| Compound | Symmetry | Case | Functional | Result |
|---|---|---|---|---|
| Cd₂HgZnS₄ | P4̄m2 | - | r2SCAN | a 4.061 Å; cell length c 11.67 Å |
| PtAg₃ | Pm3̄m | Cu_Pt, 1 out of 8 | r2SCAN | a 4.045 Å; mean distance between the dopant and its 12 nearest neighbours 2.837 Å; relative change in volume per atom -0.500 % |
| Y₂Cu₇Al | P4̄m2 | Fe_Cu (site 2 of 5), 1 out of 28 | r2SCAN | a 3.808 Å; cell length c 10.99 Å; mean distance between the dopant and its 8 nearest neighbours 2.554 Å; relative change in volume per atom 0.114 % |
| CdAs₂ | I4₁22 | Ru_Cd, 1 out of 8 | r2SCAN | a 7.997 Å; cell length c 4.647 Å; mean distance between the dopant and its 4 nearest neighbours 2.490 Å; relative change in volume per atom -2.601 % |
| Ca₅Ge₃O₁₁ | P1̄ | Sn_Ge (site 2 of 3), 1 out of 6 | HSE06 | a 7.043 Å; lattice parameter b 7.035 Å; cell length c 11.09 Å; mean distance between the dopant and its 4 nearest neighbours 1.947 Å; relative change in volume per atom 1.639 % |
| CaPd₃S₄ | Pm3̄n | Se_S, 1 out of 16 | r2SCAN | a 6.683 Å; mean distance between the dopant and its 3 nearest neighbours 2.436 Å; relative change in volume per atom 0.967 % |
| MoVS2Se2 | P-6m2 | Sb substituting for Mo, 1 in 4 | rVV10 | a 3.371 Å; cell length c 12.37 Å; mean distance between the dopant and its 6 nearest neighbours 2.724 Å; relative change in volume per atom 3.875 % |
| ScAuSn | P6₃mc | - | r2SCAN | a 4.544 Å; cell length c 7.206 Å; density ρ 9.297 g cm⁻³; mean nearest-neighbour distance 2.783 Å; minimum interatomic distance 2.746 Å |
| Ti7VC2N6 | P1 | - | r2SCAN | a 2.992 Å; lattice parameter b 5.187 Å; cell length c 9.958 Å |
| SrIrZnSn | R3m | Pb_Sn, 1 out of 8 | r2SCAN | a 4.445 Å; cell length c 16.97 Å; mean distance between the dopant and its 6 nearest neighbours 2.860 Å; relative change in volume per atom 0.226 % |
| MgC₂ | P4₂/mnm | Nb_Mg, 1 out of 16 | HSE06 | a 3.930 Å; cell length c 4.888 Å; mean distance between the dopant and its 2 nearest neighbours 2.201 Å; relative change in volume per atom -1.126 % |
| RbKAgP | Amm2 | - | r2SCAN | a 6.019 Å; lattice parameter b 10.11 Å; cell length c 7.832 Å |
| Na₂SrThTe₄ | P2/m | Sb_Te (next to 3 Na, 1 Sr and 2 Th), 1 out of 16 | HSE06 | a 7.929 Å; lattice parameter b 4.618 Å; cell length c 8.050 Å; mean distance between the dopant and its 6 nearest neighbours 3.282 Å; relative change in volume per atom 0.286 % |
| Sc₂NbSi₂ | P4/mbm | W_Sc, 1 out of 12 | r2SCAN | a 6.862 Å; cell length c 3.729 Å; mean distance between the dopant and its 6 nearest neighbours 2.705 Å; relative change in volume per atom -2.160 % |
| stannite Cu₂ZnGeS₄ | I4̄2m | Se_Zn, 1 out of 4 | r2SCAN | a 5.369 Å; cell length c 10.54 Å; mean distance between the dopant and its 4 nearest neighbours 2.656 Å; relative change in volume per atom 2.497 % |
| LaNiO₂ | P4/mmm | K_La, 1 out of 8 | r2SCAN | a 3.924 Å; cell length c 3.408 Å; mean distance between the dopant and its 8 nearest neighbours 2.738 Å; relative change in volume per atom -0.179 % |